DFT results

evGW@r2SCAN gives Hg2MgS3 [No. 36] a computed band gap of 2.0 eV.
DFT-HSE06 predicts that Hg4MgS3Te2 [No. 160] has a computed band gap of 0.0 eV.
WC gives Hf2IrMn [No. 139] a computed band gap of 0.0 eV.
r2SCAN+rVV10 gives Ba4Se3Sr2Te3 [No. 2] a computed band gap of 2.0 eV.